Simulation summary

Compound & Space group & System & Method & Remark & Result & measured \\
\hline
tetragonal NaAg3Cl3Br & P4/mmm & - & r2SCAN & - & volume per atom 22 Å³/atom & - \\
HfTiVN3 & Imm2 & - & PBEsol & - & density of states within about 0.2 eV of the Fermi energy 0.522 states/eV per atom; Hill shear modulus 157.0 GPa; E_VRH 398.7 GPa; Poisson's ratio (Voigt–Reuss–Hill average) 0.270; aggregate compressional wave velocity V_P 7.442 km s⁻¹; v_t (polycrystal) 4.180 km s⁻¹ & - \\
Lu2In2GaN5 & R-3m & - & PBEsol & doubtful & ε_s 44 & - \\
LiYRhP & F-43m & - & PBEsol & - & single-crystal elastic constant C44 31.58 GPa; Poisson's ratio (Voigt–Reuss–Hill average) 0.378; aggregate compressional wave velocity V_P 5.067 km s⁻¹; v_t (polycrystal) 2.241 km s⁻¹; θ_D from the mean sound velocity 304.6 K & - \\
Fe3Ge & Pm-3m & +1.6% biaxial strain in the (001) plane, other dimensions held & HSE06 & - & magnetic moment per atom 2.1 μB/atom & unstrained Fe3Ge (cubic, Pm-3m): saturation moment per atom 1.65 μB \\
rhombohedral SrAuH3 & R3m & - & HSE12s & - & theoretical band gap 1.4 eV & - \\
orthorhombic Li2GeO3 & P212121 & - & r2SCAN & doubtful & hole eff. mass (directional harmonic avg.) 6.519 m_e & - \\
KCdTlCl6 & P312 & - & r2SCAN & - & volume per atom 30 Å³/atom & - \\
rhombohedral GaAl6P4As3 & R3m & ε_biax = -1% in the (11-20) plane & PET-OMat-S (machine-learned potential) & - & energy relative to the unstrained structure 2.292 meV/atom; average in-plane stress (σ_xx + σ_yy)/2 (tensile > 0) -1.637 GPa & - \\
monoclinic Al4NP2As & Cm & at the lattice parameters of Ga4NP2As & PBEsol & - & frequency of the lowest Γ-point optical mode (negative values denote imaginary frequencies) 89.45 cm^-1 & - \\
orthorhombic ordered Mg0.5Hg0.5Te & Pmn21 & P = 1 GPa & HISS & - & volume per atom 33 Å³/atom & - \\
orthorhombic InAl2As3 & Imm2 & - & WC & - & theoretical band gap 1.0 eV & - \\